Computed values

## tetragonal YW2Si2C (P4/mmm)
r2SCAN results
V/N: 15.6 Å³/atom

## tetragonal SrTiIr2Al (I-4m2)
r2SCAN results
DOS at the Fermi level (SOC included): 0.54 per eV per atom